Calculated properties

Q: What does r2SCAN give for ZnCaBaTe3 [#63]?
A: The total (electronic + ionic) dielectric constant is 13.

Q: What does PBEsol give for Sr5BaSSe3Te2 [#8]?
A: The total (electronic + ionic) dielectric constant is 13.